At the PBEsol level, diffusion of the pair of substitutional S and a vacancy on Cu sites along the (211) twin boundary in θ-CuAl2 (remark: not checked against measurements; the defect's lowest form includes an antisite, and might come apart) shows a ΔE_seg (reference: same defect in bulk CuAl2, negative = segregation favored) of -0.78 eV.